Simulation summary

[DFT (r2SCAN)] Ti4Al3(0001) surface in P6_3/m, 11.2 Å film: DOS within ~0.2 eV of EF = 0.912 states/eV per atom
[DFT (PBEsol)] Cd8S5SeTe2 in Pmm2, Hg substituting for Cd (site 1 of 6), 1 in 16: substitutional energy = 0.69 eV
[DFT (r2SCAN)] BaLaSi2(100) surface in Cmcm, 9.1 Å film: DOS within ~0.2 eV of EF = 0.719 states/eV per atom
[DFT (r2SCAN)] YTaO4 in Pmn2_1, neutral O vacancy (V_O) (3-fold site), 24-atom cell, from the pure elements: energy of formation = 6.49 eV
[DFT (PBEsol)] Mn3Fe2Si3 in P6_3/mcm, Cd-on-Mn substitution (Cd_Mn), 1 in 12: DOS within ~0.4 eV of EF = 0.966 states/eV per atom, degree of spin polarisation around EF = -13.06 %, M_tot per cell = 25.18 μ_B, maximum atom-resolved spin moment = 2.452 μ_B
[hybrid DFT (HSE06)] IrPdNi2Si2 in P4mm, neutral Ni-on-Pd antisite, 24-atom cell: DOS within ~0.4 eV of EF = 0.261 states/eV per atom
[DFT (r2SCAN)] Ga4SbAs3 in Cm: GaAs–GaSb mixing energy (P63mc endmembers as reference) = 29.75 meV/atom
[DFT (r2SCAN)] ordered Mg0.75Cd0.25S in P-43m: Debye temperature from elastic constants = 314.0 K
[rVV10] InCrS3 in Cmc2_1: hole effective mass (harmonic mean over directions) = 0.637 m0, G_VRH = 21.51 GPa, Young's modulus (Voigt–Reuss–Hill average) = 56.04 GPa, maximum atom-resolved spin moment = 2.825 μ_B, Poisson's ratio νH in the Hill approximation = 0.303
[mBEEF] VMo3Ge8 in Immm: DOS within ~0.4 eV of EF = 0.319 states/eV per atom
[r2SCAN+SOC] V6RhPt in Pm-3, Ir-on-Rh substitution (Ir_Rh), 1 in 4: substitutional energy = -0.83 eV
[DFT (PBEsol)] Pd3AuBi2Sb6 in R-3, neutral Au-on-Bi antisite defect (Au_Bi), 48-atom cell, from the pure elements: energy of formation = 0.80 eV
[B3LYP] anatase TiO2 in I41/amd, Ru substituting for Ti, 1 in 10: calculated HOMO-LUMO energy gap ΔEHL = 2.350 eV, M_tot per cell = 2 μ_B, maximum atom-resolved spin moment = 1.158 μ_B
[DFT (r2SCAN)] Mg2Cd3Zn3S8 in Pm, Be substituting for Mg (site 2 of 2), 1 in 4: unit-cell parameter a = 6.421 angstrom, unit-cell edge length b = 3.935 angstrom, unit-cell parameter c = 13.83 angstrom, ⟨dNN⟩ (dopant site, 4-fold coordination) = 2.189 angstrom, volumetric strain based on volume per atom = -2.661 %
[rVV10] AlGa3Ge4Se4 in Pm: atomic volume = 25.4 Å³ per atom
[DFT (r2SCAN)] CaSiN2 in I-42d, Ge-on-Si substitution (Ge_Si), 1 in 16: substitutional energy = 2.60 eV